According to PBEsol, UI2O8 (No. 14) has a lattice constant a of 4.162 Å, a lattice constant b of 16.08 Å and a lattice constant c of 5.753 Å. According to PBEsol, Se(Cl) (next to 1 Au) in tetragonal double perovskite Cs2AgAuCl6 (1 of 18 replaced) has a calculated widest gap near the Fermi level of 0.746 eV and a calculated gap between filled and empty levels of 0.000 eV. According to HSE06, neutral V(Ti) in Ti2IrAl3 (No. 194) (36-atom host supercell, chemical potentials taken from the elemental phases) (remark: doubtful: it includes the strain energy of another functional's geometry) has a formation energy of 3.18 eV. According to r2SCAN, neutral V(Pt) (5-fold site) in Zr2Pt3NiSi4 (No. 115) (40-atom host supercell, chemical potentials taken from the elemental phases) has a formation energy of 3.60 eV. According to LDA, a (010) film of MgTe (about 14 Å thick, with Se for the outermost Te) has an electron affinity of 3.90 eV. According to rev-vdW-DF2, Ba2AuCuAs2 (No. 187) has a density of states within about 0.4 eV of the Fermi level of 0.168 states/eV per atom. According to r2SCAN+SOC, the (101) surface of VPd3Cu2 (P4/mmm) (13.2 Å film) has a density of states within about 0.2 eV of the Fermi level of 0.698 states/eV per atom. At the HSE06 level, Mg(Cr) (12-fold site) in chromium (Cr) (No. 223) (3.12% Mg doping) shows a density of states within about 0.4 eV of the Fermi level of 0.519 states/eV per atom. At the PBEsol level, PbCdZn2Se4 (No. 82) shows a volume of 27.2 Å³/atom. At the PBEsol level, Pt(Cu) in Ti2CuAl3 (No. 156) (1 of 4 replaced) shows a density of states within about 0.4 eV of the Fermi level of 0.727 states/eV per atom. According to HSE03, In7Ag (P-6m2) has a density of states within about 0.4 eV of the Fermi level of 0.390 states/eV per atom. At the vdW-DF level, BaIr2Ga9 (No. 191) shows a density of states within about 0.4 eV of the Fermi level of 0.212 states/eV per atom.